DFT results

Na2CoGeO4 [Pc]
functional: r2SCAN+U
mean Bader basin volume (Na): 8.8 Å³
mean Bader basin volume (Co): 12.0 Å³
mean Bader basin volume (Ge): 8.2 Å³
mean Bader basin volume (O): 17.3 Å³

RbTl2NpCl8 [P2/m]
functional: r2SCAN+rVV10
mean Bader basin volume (Rb): 28.3 Å³
mean Bader basin volume (Tl): 28.7 Å³
mean Bader basin volume (Np): 18.2 Å³
mean Bader basin volume (Cl): 32.1 Å³

Ga2Pt6B [Fm-3m]
functional: DFT (r2SCAN)
mean Bader basin volume (Pt): 17.2 Å³
mean Bader basin volume (Ga): 11.6 Å³
mean Bader basin volume (B): 4.5 Å³

Ga4CoTi5 [P4/mmm]
functional: DFT (r2SCAN)
mean Bader basin volume (Ti): 11.5 Å³
mean Bader basin volume (Co): 16.3 Å³
mean Bader basin volume (Ga): 19.2 Å³

TiNiZnO4 [P4122]
functional: r2SCAN+U
mean Bader basin volume (Zn): 10.6 Å³
mean Bader basin volume (Ni): 8.7 Å³
mean Bader basin volume (Ti): 6.7 Å³
mean Bader basin volume (O): 12.1 Å³

CrCoSe3 [Cmc21]
functional: DFT (r2SCAN)
mean Bader basin volume (Co): 10.9 Å³
mean Bader basin volume (Cr): 10.6 Å³
mean Bader basin volume (Se): 23.6 Å³

Al7Ni2Sr3 [R-3m]
functional: DFT (r2SCAN)
mean Bader basin volume (Sr): 19.0 Å³
mean Bader basin volume (Ni): 25.0 Å³
mean Bader basin volume (Al): 19.6 Å³

Y8GeSi3Se4 [R-3m]
functional: DFT (r2SCAN)
mean Bader basin volume (Y): 16.1 Å³
mean Bader basin volume (Ge): 34.3 Å³
mean Bader basin volume (Si): 34.3 Å³
mean Bader basin volume (Se): 33.3 Å³

OsRu2Ba3O9 [R-3m]
functional: DFT (r2SCAN)
mean Bader basin volume (Ba): 22.3 Å³
mean Bader basin volume (Ru): 10.7 Å³
mean Bader basin volume (Os): 10.4 Å³
mean Bader basin volume (O): 12.3 Å³

GaCuPd4P [P4/mmm]
functional: DFT (r2SCAN)
mean Bader basin volume (Pd): 16.0 Å³
mean Bader basin volume (Cu): 11.5 Å³
mean Bader basin volume (Ga): 12.1 Å³
mean Bader basin volume (P): 12.8 Å³

TlNaRbSb [R3m]
functional: r2SCAN+rVV10
mean Bader basin volume (Rb): 31.7 Å³
mean Bader basin volume (Na): 11.1 Å³
mean Bader basin volume (Tl): 45.5 Å³
mean Bader basin volume (Sb): 57.6 Å³

Zn2Ag4La [I4/mmm]
functional: DFT (r2SCAN)
mean Bader basin volume (La): 21.5 Å³
mean Bader basin volume (Ag): 20.2 Å³
mean Bader basin volume (Zn): 15.5 Å³

K6BaO4 [P63mc]
functional: DFT (r2SCAN)
mean Bader basin volume (K): 21.2 Å³
mean Bader basin volume (Ba): 24.1 Å³
mean Bader basin volume (O): 22.0 Å³

C7H11NO5 [P-1]
functional: r2SCAN+rVV10
mean Bader basin volume (C): 8.7 Å³
mean Bader basin volume (H): 3.8 Å³
mean Bader basin volume (O): 17.9 Å³
mean Bader basin volume (N): 10.9 Å³

Hf2InTe4 [P2/m]
functional: r2SCAN+rVV10
mean Bader basin volume (In): 28.0 Å³
mean Bader basin volume (Hf): 15.4 Å³
mean Bader basin volume (Te): 40.3 Å³

In3Y2La2 [Cmmm]
functional: DFT (r2SCAN)
mean Bader basin volume (La): 34.2 Å³
mean Bader basin volume (Y): 18.8 Å³
mean Bader basin volume (In): 34.3 Å³